First-principles data

When the gas-phase dissociation C2HCl3⁻ → CCl2CH⁻ (as loosely held pieces) + Cl (parent molecule: trichloroethylene) is calculated with ωB97M-V//ωB97X-D3(BJ) (remark: not checked against measurements), the dissociation energy at 0 K is 1.49 eV.
When the reaction Ru(tmm)(CO)3 → Ru(tmm)(CO)2* + CO* (Ru(tmm)(CO)3 = tricarbonyl(trimethylenemethane)ruthenium) at a full inhibitor layer of benzotriazole (bound by benzotriazole → C6H4N3* + ½ H2; 5.0 per nm²), less one molecule per cell, on clean TiN(100) (surface cell area 1.78 nm²) is calculated with rev-vdW-DF2//r2SCAN+rVV10 (remark: not checked against measurements; a higher saddle may lie on the way; from a constrained structure, not a true saddle), the ΔE_TS (vs. separated reactants) is 3.02 eV, the activation barrier relative to the adsorbed state is 3.40 eV and the ΔE_TS, inhibited minus uninhibited surface, each at its best site is 3.32 eV.
When interstitial Cu in amorphous InGaZnO₄ (in the +1 charge state, mean over the most stable site of each cell) is calculated with r2SCAN (remark: this method missed its lab check; a learned potential made the glass), the nearest-neighbor distance of Cu is 1.85 angstrom.
We ran LAK on r2SCAN geometries on an O atom (bonded to 1 In, 1 Ga and 1 Zn; 3.43 Å from the defect) at interstitial H (charge -1; as a hydroxyl; nearest metals Zn at 2.5 Å, Zn at 2.6 Å, Ga at 2.7 Å, Zn at 2.8 Å and Ga at 3.2 Å) in InGaZnO₄ quenched into the amorphous state at 3 K ps⁻¹ (remark: such values missed their lab check; a learned potential made the glass; metals trap two of the electrons, and in HSE06 such forms are almost never as stable as charge +1; includes a lasting rearrangement of the glass) and found that its ¹⁷O NMR quadrupolar coupling parameter C_Q is 4.69 MHz.
We ran r2SCAN (VASP) on copper interstitial at an intrinsic-type stacking fault with (111) fault plane in InP (indium phosphide) (space group F4̄3m) (charge q = +1, vs. its ground-state bulk site on the polar fault's lower-energy side) (remark: not checked against measurements; uncertain by about 0.005 eV from the potential step across the fault) and found that its site energy E_site for a position adjacent to 3 P and offset 5.0 Å from the middle of the fault toward the anion-polar face is 0.020 eV, its defect site energy at a distance of 5.3 Å from the central plane of the fault in the cation-face direction (coordination: 3 P) is -0.003 eV and its defect site energy at a distance of 12.4 Å from the central plane of the fault in the cation-face direction (coordination: 4 P) is 0.016 eV.
When CeO2 (space group Fm-3m) (fluorite-type structure, in tension along [111], other stresses relaxed) is calculated with PBEsol (remark: not checked against measurements), the engineering strain corresponding to the ideal tensile strength is 15 %.
When wurtzite-structure AlN with 25% of its cation sites occupied by Gd (cell and ions relaxed to zero stress, single Al₃₆Gd₁₂N₄₈ SQS cell) is calculated with LDA (remark: the same calculation in r2SCAN+rVV10 missed its lab check), the electromechanical coupling coefficient k_t² is 10.7 %.
When one impact of a neutral 50 eV Ar atom on Si(100)-(2×1), with one F on each dimer atom (incident along the normal, on a line that passes 1.31 Å from Si 2.5 Å below the top and 0.63 Å from Si 3.9 Å below the top, slab at 0 K, depths below the host's highest atom, negative above it) is calculated with r2SCAN molecular dynamics (remark: one trajectory, not a mean), the projectile depth position (t = 521 fs) is 2.72 angstrom.
We ran r2SCAN+rVV10 on AlN(10-10), with one NH2 on each top Al and one H on each top N, after replacing 6.5 NH2 per nm² by Cl (0.93 nm² supercell) and found that its E_vac(modified) − E_vac(unmodified), each relative to the potential deep in the slab is 2.46 eV.
We ran HSE06 on near-interfacial oxygen vacancy in the Si₄O₅N₂/Si(001) system (4.8 Å into a-Si₄O₅N₂ from interface 2, 2 Si neighbors, E_F = E_VBM(Si), O₂ molecule reference) (remark: one site in one model; probably a metastable form; not checked against measurements) and found that its formation energy for a defect charge of +1 is 7.16 eV.
When CuMg₄Y (space group Cmmm) (DFT-r2SCAN optimised structure, c_0 < a_0 < b_0) is calculated with PBEsol + Boltzmann transport with a constant mean free path (remark: not checked against measurements), the transverse Lorentz-force magnetoresistance Δρ/ρ (mean over three axes, B × MFP = 100 T nm) is 8.7 %, the transverse Lorentz-force magnetoresistance Δρ/ρ (mean over three axes, B × MFP = 1000 T nm) is 120 %, the orbital magnetoresistance with field parallel to current (average of three axes, B times mean free path = 100 T nm) is 4.3 % and the orbital magnetoresistance with field parallel to current (average of three axes, B times mean free path = 1000 T nm) is 38 %.
We ran r2SCAN+rVV10 on a surface O atom (bonded to 3 Hf, and to Hf of the adsorbate; 0.4 Å below the adsorbate-free surface's top heavy atom) beside intact adsorbed Hf(NMe2)4 on clean monoclinic HfO₂(1̄11) slab (coverage 0.76 × 10¹⁴ cm⁻²) and found that its min. O-Hf bond distance is 2.17 angstrom, its maximum bond distance r_max(O–Hf) is 2.37 angstrom and its substrate–adsorbate bond distance d(O–Hf) is 2.36 angstrom.